First-principles data

Task: estimate the r2SCAN+rVV10 result for Ba2GaAmSe5 (P-1).
Answer: EFG V<sub>zz</sub> (Ga) 4.40 ×10²¹ V/m², asymmetry parameter η of the Ga EFG tensor 0.82, magnitude of e²qQ/h at the Ga site 18.2 MHz and highest Ga NQR frequency 10.1 MHz